Within rev-vdW-DF2, Ga(Zn) in PbSn₂ZnS₄ in P1, no. 1 (1/4 substitution) (remark: doubtful: it includes the strain energy of another functional's geometry) is found to have a substitution energy of 0.68 eV.